Computed values

Ru$_{3}$RhAu$_{4}$ (space group #21)
functional: r2SCAN meta-GGA
density of states within about 0.4 eV of the Fermi energy: 1.134 states/eV per atom
Hill shear modulus: 71.50 GPa
aggregate Young's modulus Y (VRH): 194.4 GPa
largest normal-mode wavenumber at the simulation cell's Brillouin-zone center: 206.9 cm^-1
mixing enthalpy with respect to I41/amd RhAu and I41/amd RuAu: 16.67 meV atom⁻¹
Poisson's ratio from the Hill-averaged bulk and shear moduli: 0.359

Zr$_{4}$Mo$_{4}$Al$_{3}$Ga (space group #38)
functional: HSE12+SOC
density of states within about 0.4 eV of the Fermi energy: 0.378 states/eV per atom

Ga$_{3}$N$_{2}$Sb (space group #8)
functional: mBEEF
remark: doubtful
density of states within about 0.4 eV of the Fermi energy: 0.152 states/eV per atom

WRh$_{2}$Cu (space group #69)
functional: r2SCAN meta-GGA
density of states within about 0.4 eV of the Fermi energy: 0.447 states/eV per atom

LuScAl$_{4}$S$_{8}$ (space group #12)
functional: DFT (PBEsol)
density of states within about 0.4 eV of the Fermi energy: 0.331 states/eV per atom
Hill shear modulus: 27.44 GPa
aggregate Young's modulus Y (VRH): 73.95 GPa
Poisson's ratio from the Hill-averaged bulk and shear moduli: 0.348
longitudinal acoustic velocity (polycrystalline average): 5.722 km s⁻¹
transverse acoustic velocity v$_{T}$ in polycrystalline form: 2.765 km s⁻¹

tetragonal GeP (space group I4mm)
functional: DFT (PBEsol)
density of states within about 0.4 eV of the Fermi energy: 0.219 states/eV per atom

Sc$_{6}$Ir$_{3}$RuTl$_{2}$ (space group #107)
functional: vdW-DF
density of states within about 0.4 eV of the Fermi energy: 0.450 states/eV per atom

Sr2GaSi (space group C2)
functional: DFT (PBEsol)
density of states within about 0.4 eV of the Fermi energy: 0.503 states/eV per atom
largest normal-mode wavenumber at the simulation cell's Brillouin-zone center: 261.9 cm^-1

W2Al (space group I4/mcm)
functional: MS2
density of states within about 0.4 eV of the Fermi energy: 0.664 states/eV per atom

IrGe (space group #62)
functional: rev-vdW-DF2
density of states within about 0.4 eV of the Fermi energy: 0.547 states/eV per atom

LiRb2N (space group P-4m2)
functional: r2SCAN meta-GGA
density of states within about 0.4 eV of the Fermi energy: 0.590 states/eV per atom

Sc$_{2}$Ni$_{8}$AlIn (space group #71)
functional: HSE12s
density of states within about 0.4 eV of the Fermi energy: 0.432 states/eV per atom
mixing enthalpy with respect to Cmmm ScNi$_{4}$Al and Cmmm ScNi$_{4}$In: -2.435 meV atom⁻¹

BaSr$_{2}$FeO$_{5}$ (space group #71)
functional: HSE06 hybrid DFT
density of states within about 0.4 eV of the Fermi energy: 0.162 states/eV per atom
spin polarization ratio near the Fermi energy: 100 %
maximum local spin moment: 3.678 Bohr magnetons

cubic LaH$_{2}$
functional: HSE06 hybrid DFT
density of states within about 0.4 eV of the Fermi energy: 0.245 states/eV per atom

V$_{3}$PdAu (space group #42)
functional: HISS
density of states within about 0.4 eV of the Fermi energy: 0.508 states/eV per atom

Y$_{6}$SnGeC$_{2}$ (space group #225)
functional: HISS
density of states within about 0.4 eV of the Fermi energy: 0.370 states/eV per atom
Hill shear modulus: 73.10 GPa
aggregate Young's modulus Y (VRH): 172.8 GPa
largest normal-mode wavenumber at the simulation cell's Brillouin-zone center: 516.6 cm^-1
mixing enthalpy with respect to Pm-3m Y$_{3}$SnC and Pm-3m Y$_{3}$GeC: 3.849 meV atom⁻¹
Poisson's ratio from the Hill-averaged bulk and shear moduli: 0.182

Y$_{3}$LuGa$_{3}$B (space group #8)
functional: r2SCAN meta-GGA
density of states within about 0.4 eV of the Fermi energy: 0.628 states/eV per atom
largest normal-mode wavenumber at the simulation cell's Brillouin-zone center: 374.2 cm^-1

Sr$_{3}$Ag$_{2}$Cu$_{2}$P$_{4}$ (space group #164)
functional: HSE06 hybrid DFT
density of states within about 0.4 eV of the Fermi energy: 0.331 states/eV per atom

ordered Ta$_{0.5}$Nb$_{1.5}$Ni (space group #42)
functional: r2SCAN meta-GGA
density of states within about 0.4 eV of the Fermi energy: 0.955 states/eV per atom
largest normal-mode wavenumber at the simulation cell's Brillouin-zone center: 326.3 cm^-1
mixing enthalpy with respect to I4/mcm Ta$_{2}$Ni and I4/mcm Nb$_{2}$Ni: 1.259 meV atom⁻¹

In$_{4}$Al$_{2}$N$_{3}$Sb$_{3}$ (space group #156)
functional: DFT (PBEsol)
density of states within about 0.4 eV of the Fermi energy: 0.265 states/eV per atom
Hill shear modulus: 17.55 GPa
aggregate Young's modulus Y (VRH): 48.43 GPa
elastic constant C$_{11}$: 88.02 GPa
elastic constant C$_{12}$: 54.43 GPa
elastic constant C$_{13}$: 49.37 GPa

AlInGaBSb$_{4}$ (space group #6)
functional: DFT (PBEsol)
density of states within about 0.4 eV of the Fermi energy: 0.078 states/eV per atom
largest normal-mode wavenumber at the simulation cell's Brillouin-zone center: 501.1 cm^-1

Ca$_{4}$N$_{4}$SeS (space group #5)
functional: DFT (PBEsol)
density of states within about 0.4 eV of the Fermi energy: 0.539 states/eV per atom
Hill shear modulus: 26.03 GPa
aggregate Young's modulus Y (VRH): 67.20 GPa
largest normal-mode wavenumber at the simulation cell's Brillouin-zone center: 1570 cm^-1
mixing enthalpy with respect to C2/c Ca$_{2}$N$_{2}$S and C2/c Ca$_{2}$N$_{2}$Se: 2.666 meV atom⁻¹
Poisson's ratio from the Hill-averaged bulk and shear moduli: 0.291

Ta$_{3}$Ga$_{4}$ (space group #71)
functional: r2SCAN+SOC
density of states within about 0.4 eV of the Fermi energy: 0.424 states/eV per atom

Sc$_{4}$TiVPt$_{6}$ (space group #12)
functional: AM05
density of states within about 0.4 eV of the Fermi energy: 0.832 states/eV per atom
spin polarization ratio near the Fermi energy: 9.20 %
maximum local spin moment: 2.203 Bohr magnetons